A Si atom (in C3H9Si; bonded to 3 C, and to O of the surface) of reacted SiMe3Cl (split into C3H9Si (on O) and Cl (with no bond to the surface)) on amorphous Al2O3 surface with OH at an areal density of 7.2 nm⁻² (at a coverage of 0.90/nm²) was studied in r²SCAN+rVV10 (remark: one small patch, and a learned potential made the glass; the surface is metastable, as it has a lower form; other products may be lower), where its smallest bonded Si–C distance equals 1.86 Å, its Si-C bond length (max) equals 1.87 Å, its Si–O(surf) bond length equals 1.64 Å and its vertical position with respect to the top non-H surface atom prior to adsorption equals 1.2 Å.